DFT results

ωB97M-V/SMD//B3LYP-D4 with no outer waters predicts that aqueous [Co(SO4)2(H2O)4]⁻ (octahedral, singlet, ligand bound by 2 sulfuryl O; ligand, in any protonation state: sulfate) has an intrinsic atomic orbital partial charge on cobalt of 1.48 e, a mean IAO partial charge per coordinated SO₄ of -1.50 e, an average H2O ligand charge (IAO) of 0.13 e and a maximum hydrogen IAO charge of 0.441 e.

ωB97M-V/SMD//B3LYP-D4 with no outer waters gives aqueous [Co(C2H8N2)2(H2O)2]³⁺ (octahedral, singlet, ligand bound by 4 amine N; ligand, in any protonation state: ethylenediamine) an intrinsic atomic orbital partial charge on cobalt of 1.32 e, a mean intrinsic atomic orbital charge per ethylenediamine ligand of 0.66 e, an average H2O ligand charge (IAO) of 0.18 e and a maximum hydrogen IAO charge of 0.449 e.